DFT results

1. TiPd2 in I4/mmm, +1% uniaxial strain along [100]: HSE06 hybrid DFT min. optical phonon freq. at Γ (imag. as negative) 136.6 1/cm
2. Au1 Li1 S1 in No. 63: DFT (PBEsol) mass density 6.893 g cm⁻³, avg. NN distance rNN 2.356 angstrom, a-axis length 4.706 angstrom, b-axis lattice constant 6.395 angstrom, c-axis lattice parameter 7.555 angstrom, avg. NN distance at the Li site (13 neighbors) 3.224 angstrom
3. C3 Ge2 Si5 in No. 119, +1.6% biaxial strain in the (001) plane: HSE06 hybrid DFT (remark: doubtful) E_strain 4.029 meV/atom
4. As1 B3 N2 in No. 155, on the lattice of B3N2P: rev-vdW-DF2 computed lowest direct bandgap 1.592 eV
5. Ge3 Pt4 Si5 in No. 215: rMS-RPBEl atomic volume 16.7 Å^3/atom
6. Al1 B1 P2 in No. 115, -0.5% biaxial strain in the (001) plane: MS2 computed band gap 1.01 eV
7. Hf1 W3 in No. 123: DFT (PBEsol) min. optical phonon freq. at Γ (imag. as negative) 131.1 1/cm, phonon-induced electrical resistivity parallel to the basal plane at 300 K 7.202 μΩ·cm, 300 K lattice-scattering resistivity along c 7.918 μΩ·cm, electron-phonon coupling strength λ 0.399, 300 K electron mean free path 10.23 nm
8. Co3 Cu1 Ti4 in No. 47: DFT (PBEsol) min. optical phonon freq. at Γ (imag. as negative) -42.24 1/cm
9. Cd1 In1 Li1 Se3 in No. 8, +1.2% biaxial strain in the (001) plane: r2SCAN meta-GGA (remark: without LO-TO splitting) maximum zone-center phonon frequency (no LO-TO splitting) 363 1/cm
10. Cu5 Mg1 in No. 189: EAM (force field) min. optical phonon freq. at Γ (imag. as negative) 101.6 1/cm
11. P1 Ru2 Si1 in No. 123: vdW-DF2 min. optical phonon freq. at Γ (imag. as negative) 53.96 1/cm
12. Cs1 Te4 Tl1 Y2 in No. 187: DFT-LDA formation energy from the elements -1.27 eV/atom
13. Bi2 Mg2 Sr1 in No. 139, +2% biaxial strain in the (001) plane, other dimensions held: HSE06 hybrid DFT computed lowest direct bandgap 0.323 eV, E_strain 6.401 meV/atom, average in-plane normal stress (+ tensile, − compressive) 1.580 GPa
14. Ni1 Pd1 V8 in No. 65: DFT (PBEsol) atomic volume 12.9 Å^3/atom
15. Mo2 S8 Ta1 V1 in No. 25, +3% shear strain between [010] and [100]: DFT-LDA average DOS within approximately ±0.4 eV of the Fermi level 0.533 states/eV per atom
16. Ba1 La1 O6 Ti2 in No. 123: MACE-MPA-0 (machine-learned potential) formation energy from the elements -3.34 eV/atom
17. VPt in P4/mmm, +1.5% biaxial strain in the (100) plane: MEAM (force field) (remark: without LO-TO splitting) maximum zone-center phonon frequency (no LO-TO splitting) 380 1/cm
18. Ag1 Al1 Cu1 S4 Sc1 in No. 82: SOGGA11 harmonic mean of the directional hole effective masses 1.371 m0
19. Ag2 Cu1 Mo2 in No. 107, at 4 GPa: DFT (PBEsol) min. optical phonon freq. at Γ (imag. as negative) 86.30 1/cm
20. ZrTiS4 in P-3m1, -2.25% biaxial strain in the (0001) plane: PBEsol0 computed lowest direct bandgap 1.887 eV
21. Ag1 Br2 Li3 in No. 139: DFT (PBEsol) bulk modulus B 26 GPa
22. Al1 Ga3 In3 P7 in No. 160: GFN1-xTB (tight binding) atomic volume 23.6 Å^3/atom
23. Ag3 Ti1 in No. 194: SevenNet-l3i5 (machine-learned potential) formation energy from the elements 0.10 eV/atom
24. C1 Mo2 in No. 164: PET-OMat-S (machine-learned potential) maximum phonon frequency at Γ (simulation cell) 647.8 1/cm
25. Au2 Pt1 Y1 in No. 123: HSE06 hybrid DFT computed band gap 0.00 eV
26. MoSi2-type Au₂Al in No. 139, +0.5% biaxial strain in the (001) plane: PBEsol+SOC (remark: without LO-TO splitting) maximum zone-center phonon frequency (no LO-TO splitting) 197 1/cm
27. Al1 Cu3 O6 Sc2 in No. 12: DFT-LDA electron effective mass 0.98 m0
28. Al1 Au1 Te4 Zn2 in No. 121, on the lattice of AgZn2AlTe4: DFT (PBEsol) (remark: without LO-TO splitting) maximum zone-center phonon frequency (no LO-TO splitting) 305 1/cm
29. In3AlTe6 in Cm: HSE06+D3(BJ) atomic volume 30.6 Å^3/atom
30. copper(I) tetracyanoborate (CuBC₄N₄) in No. 215, -4.5% uniaxial strain along [001]: r2SCAN meta-GGA E_strain 1.248 meV/atom, uniaxial stress σ (positive in tension) -0.539 GPa
31. H6 Lu1 Rh1 in No. 166: DFT (PBEsol) electron effective mass 0.49 m0
32. C2 Si1 Ti1 in No. 26: r2SCAN meta-GGA formation energy from the elements -0.28 eV/atom